Within DFT (r2SCAN), a Cu dopant on a Ti site in tetragonal Ti₂CN in I4₁/amd, tetragonal (atomically ordered alloy) (remark: not checked against measurements) is found to have a defect formation energy of dissolved Cu, chemical potentials fixed by bulk Cu and bulk Ti of 5.36 eV.

the gas-phase ion-pair formation e⁻ + SnMeCl → SnMe⁺ + Cl⁻ + e⁻ was studied in PBE0-D3(BJ)//ωB97X-D3(BJ) (remark: not checked against measurements), where its thermodynamic threshold energy at 0 K equals 7.24 eV.

monoclinic Ni₃Sn₄ in C2/m, monoclinic (r2SCAN-relaxed structure, b < c < a) was studied in PBEsol + Boltzmann transport with a constant mean free path (remark: the same calculation in r2SCAN missed its lab check; so anisotropic that a polycrystal's value can lie far from the mean), where its direction-averaged ordinary low-field Hall coefficient R_H at 295 K (negative for electrons) equals 3.25 ×10⁻¹⁰ m³/C.

orthorhombic YNiGe₂ in Cmcm, orthorhombic (r²SCAN geometry, a < c < b setting) was studied in LAK, where its average Fermi velocity equals 6.52 ×10⁵ m/s.

Within PBEsol (partly with r2SCAN force constants) + T-matrix and Boltzmann transport, a B dopant on a Ga site in monoclinic Ga₂O₃ (tetrahedrally coordinated Ga site, neutral charge state, B displaced off-site after relaxation, defect density 1×10^20 cm^-3) (remark: the same calculation in r2SCAN missed its lab check) is found to have an average phonon-defect relaxation rate 1/τ at 1.5 THz, mass mismatch only of 0.30 ns⁻¹, an average phonon-defect relaxation rate 1/τ at 2 THz, mass mismatch only of 1.1 ns⁻¹, an average phonon-defect relaxation rate 1/τ at 3 THz, mass mismatch only of 5.1 ns⁻¹, an average phonon-defect relaxation rate 1/τ at 4 THz, mass mismatch only of 19 ns⁻¹ and an average phonon-defect relaxation rate 1/τ at 6 THz, mass mismatch only of 47 ns⁻¹.

Within r2SCAN ΔSCF, a Sc dopant on a Sn site in rutile SnO₂ in P4₂/mnm, tetragonal (charge -1, atom: Sn with 6 O at 2.04 to 2.08 Å, 3.2 Å from the defect) (remark: such values missed their lab check, which had only other elements) is found to have an E_B(Sn 3d) − E_B(Sn 3d, perfect crystal) of -0.49 eV, a Sn 3d initial-state CLS vs. defect-free bulk of -0.49 eV and a ΔE_B(Sn 3d) due to final-state effects (vs. the pristine host) of 0.00 eV.

Within LAK ΔSCF on r2SCAN geometries, the metal atom (of those within 4 Å) whose 1s level changes most at an O vacancy (charge +2) in amorphous indium gallium zinc oxide with an atomic ratio of In:Ga:Zn = 1:1:2 (remark: not checked against measurements; a learned potential made the glass; some sites include a lasting rearrangement of the glass) is found to have a Zn 2p ΔBE spread (1σ over the 9 selected sites that are Zn) of 0.16 eV.

Cl bound to the Ti vacancy in cubic TiN in Fm3̄m, cubic (Cl coordination: 6 N + 4 Ti, incl. E_f of the Ti vacancy, μ_Cl from Cl₂(g), μ_Ti from elemental Ti) was studied in PBEsol on rescaled r2SCAN geometries (remark: not checked against measurements), where its solution energy without ZPE correction equals 9.18 eV and its solution energy with zero-point vibrational energy (ZPVE) evaluated at the r2SCAN level equals 9.22 eV.

Within ωB97M-V//ωB97X-D3(BJ), the gas-phase dissociation SiH3OO⁻ (rearranged) → O2 + SiH3⁻ (parent molecule: silylperoxyl radical) (remark: not checked against measurements) is found to have a dissociation energy D_0 of 3.28 eV.

Within optB88-vdW//r2SCAN+rVV10, the reaction O-H* + Hf(NMe2)4 → O-Hf(NMe2)3* + HNMe2 (Hf(NMe2)4 = tetrakis(dimethylamido)hafnium) on amorphous HfO₂ with 6.7×10¹⁴ OH/cm² (slab cell with a surface area of 1.19 nm²) (remark: r2SCAN+rVV10 missed its lab check on barriers; a lower path may exist; includes a rearrangement of the surface; one patch of a glass that a learned potential made) is found to have an activation barrier relative to the adsorbed state of 0.02 eV.

Within RPBE//rev-vdW-DF2, Al(CH₃O)I₂ adsorbed on the (110) facet of Al₃Ta with Al as the terminating layer (remark: the same calculation in rev-vdW-DF2 missed its lab check) is found to have an E_ads (negative if bound) of -1.94 eV and a formation energy referenced to solid Al and gas-phase CH₄, H₂O, HI and H₂ of -3.09 eV.

the gas-phase dissociation SnH2(NMe2) → SnH(NMe2) + H was studied in PBE0-D3(BJ)//ωB97X-D3(BJ) (remark: not checked against measurements), where its bond dissociation energy (BDE) at 0 K equals 1.49 eV.

Within r2SCAN-D4//ωB97X-D3(BJ), the gas-phase dissociative electron attachment e⁻ + SiMe2Cl2 → SiMe2Cl⁻ + Cl (remark: not checked against measurements) is found to have a thermodynamic threshold energy at 0 K of 3.52 eV.

An In atom (neighbours O at 2.09, 2.14, 2.14, 2.18 and 2.24 Å; nearest metal In at 3.05 Å; 2.13 Å from the defect) at an O vacancy (charge +2; the missing O was bonded to 2 In and 1 Ga; nearest metals In at 2.1 Å, Ga at 2.5 Å, In at 2.6 Å, In at 3.2 Å and In at 3.3 Å) in amorphous In-Ga-O with In:Ga = 1:1 was studied in DFT (r2SCAN) (remark: not checked against measurements; a learned potential made the glass; includes a lasting rearrangement of the glass; without the cell's charged background, about 0.2 eV higher per unit of positive charge; with the core hole its sign may differ), where its initial-state contribution to the In 1s binding energy shift from the average over In atoms in the defect-free film equals 0.57 eV and its In 1s binding energy shift in the initial-state approximation, relative to the same atom without the defect equals 0.72 eV.

Ge_As at the (111) intrinsic stacking fault in cubic GaAs in F4̄3m, cubic (charge state -1, relative to its bulk site on the lower-energy side of the polar fault) was studied in PBEsol on rescaled r2SCAN geometries (VASP) (remark: not checked against measurements; uncertain by about 0.005 eV from the potential step across the fault), where its E_site (hexagonal stacking, 0.4 Å from the fault midplane toward the anion face) equals 0.022 eV, its site energy at 2.9 Å from the fault center toward the cation face (hexagonal stacking) equals 0.013 eV and its relative defect energy ΔE at a cubic (k) site 3.7 Å from the fault mid-plane towards the anion-polar face equals 0.010 eV.

Within LAK on r2SCAN geometries, an O atom (bonded to 1 In, 2 Ga and 1 Zn; 3.72 Å from the defect) at interstitial H (charge -1; as H on metal; nearest metals Ga at 1.5 Å, Ga at 1.9 Å, Ga at 3.1 Å, Ga at 3.6 Å and In at 3.8 Å) in amorphous In-Ga-Zn oxide (In:Ga:Zn = 2:3:1) (remark: such values missed their lab check; a learned potential made the glass; usually not the lowest form at this charge; includes a lasting rearrangement of the glass) is found to have a C_Q(¹⁷O) of 3.18 MHz.